{"compound": "MoN8Ti7", "space_group": "P4/mmm", "method": "r2SCAN meta-GGA", "shear modulus [GPa]": 175, "modulus of elasticity [GPa]": 439}
{"compound": "AsCd2InTe2", "space_group": "Pmn21", "system": "neutral V(Cd) center, Cd-rich regime", "method": "r2SCAN+rVV10", "defect formation energy [eV]": 2.33}